First-principles data

Calculations on the reaction C2H5* + O* → CH3CH* + OH* on Ir(100) with rev-vdW-DF2 (remark: not checked against measurements) yield an energy change of the surface reaction, each species adsorbed on its own of -0.52 eV.

Calculations on the reaction SiCl2I* → SiCl2* + I* on Sc/Si-terminated ScSi(010) (axes c < a < b) with RPBE//rev-vdW-DF2 (remark: not checked against measurements) yield an energy change of the surface reaction, each species adsorbed on its own of -1.13 eV.

With optB88-vdW//rev-vdW-DF2, we obtain for the reaction cyclo[C(CH$_{3}$)(NCH$_{3}$)N(CH$_{3}$)SiH]* → cyclo[C(CH$_{3}$)(NCH$_{3}$)N(CH$_{3}$)Si]* + H* on Ni/Si-terminated NiSi(010) (axes b < a < c) (remark: not checked against measurements; a bond is so stretched that an adsorbate may be little more than its pieces) an energy change of the surface reaction, each species adsorbed on its own of -0.13 eV.

With optB88-vdW//rev-vdW-DF2, we obtain for the dissociation of SiH$_{2}$Cl$_{2}$* into SiHCl$_{2}$* and H* on the Si-terminated NbSi$_{2}$(10$\bar{1}$2) surface precovered with 13.7 Si atoms/nm² (periodic surface cell of 1.53 square nanometres) (remark: not checked against measurements; the surface itself rearranges; the layer has a lower arrangement that the search missed) an energy change of the surface reaction, each species adsorbed on its own of -1.01 eV.

Calculations on the reaction Cu(hfac)(vtms)* → Cu(CF3C(O)CC(CF3)O)(vtms)* + H* on Al/Cu-terminated θ-CuAl2(101) (hfac: hexafluoroacetylacetonate, vtms: vinyltrimethylsilane, SiC5H12) with rev-vdW-DF2 (remark: this method puts whole depositions too far uphill; a bond is so stretched that an adsorbate may be little more than its pieces) yield an energy change of the surface reaction, each species adsorbed on its own of 0.15 eV.

Calculations on the reaction SiH2I2* → SiHI2* + H* on Si-terminated MnP-type RhSi(011) (axes b < a < c) precovered with 4.4 PF3 per nm² (periodic surface cell of 1.58 square nanometres) with RPBE//rev-vdW-DF2 (remark: not checked against measurements) yield an energy change of the surface reaction, each species adsorbed on its own of 1.21 eV.

Calculations on the reaction W-O + HBr → W-Br + H-O of one molecule with one W-O bond in amorphous WO3 (lowest found in a search over such bonds) with PBE0-D3(BJ) on r2SCAN+rVV10 geometries (remark: the same calculation in r2SCAN+rVV10 missed its lab check on reaction energies; a learned potential made the glass; its cells are open ones, with large voids; the search is unsure in glasses with a metal) yield an overall reaction energy from the free gas molecule and guest-free glass to the product (negative if downhill) of -1.02 eV.

With rev-vdW-DF2//r2SCAN+rVV10, we obtain for the etch step Cl(g) → Cl (on its neighbour Si), with none of the surface's bonds parted (the first reaction of Cl• near the C-Si back bond of (*Si)2(*SiCl)CCl; C in place of the reacting Si atom) on Si(100) 2×1 with both atoms of every dimer bearing one Cl (in-plane supercell area: 1.18 nm2) (remark: not checked against measurements; a structure isn't fully relaxed; its electronic state is in doubt; without the halogen atom's spin-orbit coupling) a product energy with respect to the separated reactants of -1.61 eV.

Calculations on the reaction Hdmap* → dmap* + H* on Al-terminated NiAl(100) (Hdmap: 1-dimethylamino-2-propanol, dmap: 1-dimethylamino-2-propoxide) with optB88-vdW//rev-vdW-DF2 (remark: not checked against measurements) yield an energy change of the surface reaction, each species adsorbed on its own of -1.72 eV.

With rev-vdW-DF2 on r2SCAN+rVV10 geometries, we obtain for the reaction Zr-O + NH3 → Zr-NH2 + H-O of one molecule with one Zr-O bond in glassy ZrSiO$_{4}$ (one bond selected for low E$_{TS}$, r = 1.98 Å, CN(attacked Zr) = 6 O, CN(leaving O) = 2 Zr, θ(Zr–O–Zr) = 103°) (remark: the same calculation in r2SCAN+rVV10 missed its lab check on reaction energies; a learned potential made the glass; other bonds change too; the search is unsure in glasses with a metal; the attacked bond doesn't fully break) an overall reaction energy from the free gas molecule and guest-free glass to the product (negative if downhill) of -0.25 eV.

Calculations on the reaction HfH(cyclo[CCHCHCHCH])(NH)Cl* → HfH(cyclo[CCHCHCHCH])Cl* + NH* on Hf/N-terminated HfN(100) with rev-vdW-DF2 (remark: this method puts whole depositions too far uphill) yield an energy change of the surface reaction, each species adsorbed on its own of 1.32 eV.

With r2SCAN+rVV10//rev-vdW-DF2, we obtain for the reaction Co(CH3CH(CH3)NC(CH2)NCH(CH3)CH3)(iPr-amd)* → Co(iPr-amd)* + CH3CH(CH3)NC(CH2)NCH(CH3)CH3* on Co/Si-terminated CoSi2(110) (iPr-amd: N,N'-diisopropylacetamidinate) (remark: this method puts whole depositions too far uphill) an energy change of the surface reaction, each species adsorbed on its own of -2.78 eV.

Calculations on the reaction Ir(CO)2* → Ir(CO)* + CO* on Si-terminated IrSi(011) (axes b < a < c) precovered with 15.3 Si per nm² (periodic surface cell of 1.57 square nanometres) with optB88-vdW//rev-vdW-DF2 (remark: this method puts whole depositions too far uphill; the surface itself rearranges; the layer rearranges into a lower form than its reference; an adsorbed state may be short-lived; the layer is metastable) yield an energy change of the surface reaction, each species adsorbed on its own of 0.14 eV.

With RPBE//r2SCAN+rVV10, we obtain for the reaction SbH2* → SbH* + H* (decomposition of an adsorbed fragment; the group's H moves to a surface Ge atom that is two bonds from its site, and its Sb atom bonds to a surface Ge atom that is two bonds from its site) at the two atoms of one dimer (Ge-SbH2 and Ge-H) on clean Ge(001)-(2×1) apart from the reaction site (2.56 nm² simulation cell) (remark: not checked against measurements) a Δ$_{r}$E of -0.12 eV and an E$_{rxn}$ to the product, at the best site located of -0.50 eV.

With rev-vdW-DF2//r2SCAN+rVV10, we obtain for the reaction Mg-O-H* + AlMe3 → Mg-O-AlMe2* + CH4 (next cycle's ligand exchange; following O-H* + MgCp2 → O-Mg(C5H5)* + CpH and then O-Mg(C5H5)* + H2O → O-Mg(OH)* + CpH; the grafted Mg is bonded to two O and one OH of the surface) on OH-terminated α-cristobalite SiO$_{2}$(101) with 4.9 OH nm⁻² as single silanols (computational cell spanning 1.63 nm^2) (remark: not checked against measurements; the reference surface relaxed to a lower form; the starting fragment isn't quite the equation's; the surface rearranged as it relaxed) an energy of the separated products relative to the separated reactants of -1.34 eV, an E$_{rxn}$ at the preferred site among those considered (non-interacting reactants to non-interacting products) of -1.45 eV, an energy of reaction with all products still adsorbed, relative to the isolated reactants of -1.50 eV and an energy change on desorption of the product molecule (adsorbed → gas) of 0.16 eV.

With RPBE//rev-vdW-DF2, we obtain for AlI$_{2}$* → AlI* + I* on the Al-terminated D0₂₃ ZrAl$_{3}$(110) surface (remark: this method puts whole depositions too far uphill) an energy change of the surface reaction, each species adsorbed on its own of -0.03 eV.